Calculated properties

According to AM05, Cu1 Se2 Y1 in Pnma has a theoretical band gap of 1.24 eV.